First-principles data

| compound | case | method | remark | result |
|---|---|---|---|---|
| RuCl4/RuAl(100) (Al termination, CH3 precoverage 6.5 nm⁻²) | slab area 1.07 × 10⁻¹⁴ cm² per cell | rev-vdW-DF2 | the layer rearranges into a higher form than its reference, and a lower one may exist | shortest bond from adsorbate Ru to surface Al 2.51 Å; shortest bond from adsorbate Cl to surface Al 2.22 Å; longest Ru-Cl bond length within the adsorbate 2.40 Å |
| amorphous Ga-Zn oxide (Ga:Zn = 1:5) | O atom (of a hydroxyl; neighbours Ga at 1.85 Å (which has 4 O), Zn at 1.93 Å (4 O); H at 1.012 Å; 1.01 Å from the defect) at interstitial H (charge -1; as a hydroxyl; nearest metals Ga at 2.2 Å, Ga at 2.5 Å, Zn at 2.6 Å, Zn at 2.6 Å and Zn at 2.9 Å) | r²SCAN | such values missed their lab check; a learned potential made the glass; it may ionize in a larger cell; metals trap two of the electrons, and in HSE06 such forms are almost never as stable as charge +1 | quadrupole coupling C_Q of ¹⁷O 5.01 MHz; field-gradient asymmetry η 0.58 |